## BaSn2S5 [Pccn]
r2SCAN meta-GGA results
bulk modulus B: 35 GPa

## Na2VS2F [P-3m1]
r²SCAN+rVV10 results
bulk modulus B: 58 GPa

## Hf3Ge [P4_2/n]
r2SCAN meta-GGA results
bulk modulus B: 130 GPa

## TaWB [P4/mbm]
r2SCAN meta-GGA results
bulk modulus B: 295 GPa

## Ho2Te3 [Fddd]
r2SCAN meta-GGA results
bulk modulus B: 35 GPa

## antifluorite Li2Se
r2SCAN meta-GGA results
bulk modulus B: 35 GPa

## NbMo4 [C2/m]
r2SCAN meta-GGA results
bulk modulus B: 253 GPa

## alpha-Na2Ti3Cl8
r²SCAN+U results
bulk modulus B: 25 GPa

## Y2Ni3Rh [R-3m]
r2SCAN meta-GGA results
bulk modulus B: 138 GPa

## Si2S [Cmcm]
r²SCAN+D4 results
bulk modulus B: 37 GPa

## perovskite YMnO3
r²SCAN+U results
bulk modulus B: 172 GPa

## NbMo2C2 [R-3m]
r2SCAN meta-GGA results
bulk modulus B: 290 GPa

## Cu2HgSnTe4 [I-42m]
r2SCAN meta-GGA results
bulk modulus B: 49 GPa

## Ca2Zn2Si3 [Cmcm]
r2SCAN meta-GGA results
bulk modulus B: 70 GPa

## Ba3MnTa2O9 [P-3m1]
r²SCAN+U results
bulk modulus B: 147 GPa

## Ti3C2N [Immm]
r2SCAN meta-GGA results
bulk modulus B: 276 GPa

## LiLuTeS [P3m1]
r²SCAN+rVV10 results
bulk modulus B: 45 GPa

## BiCd2O2(AsO4) [Cmc21]
r2SCAN meta-GGA results
bulk modulus B: 69 GPa

## Ca4ZrN4 [P-1]
r2SCAN meta-GGA results
bulk modulus B: 93 GPa

## Mg2PtO4 [Imma]
r2SCAN meta-GGA results
bulk modulus B: 156 GPa

## Ge2Po [Cmcm]
r²SCAN+D4 results
bulk modulus B: 39 GPa

## Rb2TiSi3O9 [P6_3/m]
r2SCAN meta-GGA results
bulk modulus B: 80 GPa

## MgSn(BO3)2 [R-3]
r2SCAN meta-GGA results
bulk modulus B: 154 GPa

## Sn2GeO6 [P4_2/mnm]
r2SCAN meta-GGA results
bulk modulus B: 220 GPa

## PdVO3 [P-1]
r²SCAN+U results
bulk modulus B: 154 GPa

## TaNbSe [P4/nmm]
r²SCAN+rVV10 results
bulk modulus B: 85 GPa

## NdMgBi2 [P4/nmm], spin-unpolarized
r²SCAN+rVV10 results
bulk modulus B: 50 GPa

## CaMg2As2 [P-3m1]
r2SCAN meta-GGA results
bulk modulus B: 55 GPa

## Bi2InS4 [R-3m]
r²SCAN+rVV10 results
bulk modulus B: 36 GPa

## Zn3Al2O6 [R3m]
r2SCAN meta-GGA results
bulk modulus B: 185 GPa

## Pb8Ti8O23 [Pm]
r2SCAN meta-GGA results
bulk modulus B: 64 GPa

## La4Bi3Te [I4/mmm]
GGA-PBEsol results
bulk modulus B: 55 GPa